First-principles data

| crystal | symmetry | case | functional | remark | result | expt. |
|---|---|---|---|---|---|---|
| MgAl2ZrO6 | P4/mmm | - | MACE-MPA-0 (machine-learned potential) | - | atomic volume 9.7 Å^3/atom | - |
| NaCu2VF7 | C2/m | - | PBE+U | - | magnetization M 0.00 μ_B/atom | - |
| La2RuAlO6 | Fm-3m | - | MACE-MPA-0 (machine-learned potential) | - | bulk elastic modulus 192 GPa | - |
| FeAl2O4F | P1 | - | r²SCAN | - | calculated band gap on the k-point mesh, which may exceed the true gap (0 if below 0.1 eV) 1.69 eV | - |
| Hf2ZrGeO8 | I-42m | - | GGA-PBE | doubtful: it includes the strain energy of another functional's geometry | enthalpy of formation -3.05 eV atom⁻¹ | - |
| Cd2ZnS2Se | P3m1 | +2.4% strain applied along the [11-20] axis | revPBE+D3 | - | calculated electronic band gap 1.09 eV | - |
| sphalerite ZnSe | - | -2% strain applied along the [111] axis | GGA-PBEsol | - | unit cell dimension a 5.621 Å; density 5.402 g cm⁻³; mean nearest-neighbour distance 2.423 Å; shortest Se–X distance (X in the first shell) 2.423 Å; longest Se bond length in the first coordination shell 2.438 Å; average lateral strain 0.524 % | unstrained ZnSe (F-43m): density = 5.27 g/cm³ (Irtran 4); unstrained ZnSe (cubic, F-43m): a = 5.669 Å |
| GaAlN2 | R-3m | at 3 GPa | HSE06@PBE | - | calculated Eg^dir 4.288 eV | - |
| Zn5SSe2Te2 | R3m | - | GGA-PBE | doubtful: the differences between the cells may be largely numerical noise or rounding | conduction-band effective mass 0.09 mₑ | - |
| Cd5MgS5Se | P31m | - | PET-OMat-S (machine-learned potential) | - | single-crystal elastic constant C44 15.46 GPa; νH 0.350; vL (polycrystal) 4.146 km s⁻¹; isotropic aggregate VS 1.991 km s⁻¹; Debye temperature ΘD from the average sound velocity 224.3 K | - |
| Cs2Bi2Ni2O7 | P-3m1 | - | PBE+U | - | magnetization M 0.00 μ_B/atom | - |
| LiSrGaP2 | I-4m2 | -2% strain applied along the [110] axis | HSE06@PBE | - | calculated Eg^dir 1.641 eV | - |